r²SCAN ΔSCF on r²SCAN+rVV10 geometries predicts that an N atom (in C6H18N3Si; bonded to 2 C and Si, and to Si of the surface; one of 2 alike) of reacted SiH(NMe2)3 (split into C6H18N3Si (on Co and Si) and H (on Co)) on bare CoSi2(111), ending in a Si-Co-Si trilayer (coverage 0.91 per nm²) (remark: its lab check passed, but had no case like this; other products may be lower) has a binding energy of the N 1s photoemission line (zero at the Fermi level, calibrated using one measured line) of 399.61 eV.